Computed values

compound; symmetry; case; theory; remark; surface energy [J m⁻²]
hexagonal chromium disilicide(0001) slab; -; 12.6 Å film; LDA; doubtful: it includes the strain energy of another functional's geometry; 2.22
Ni₂CuAl(110) slab; Pmm2; 8.3 Å film; EAM (force field); -; 1.45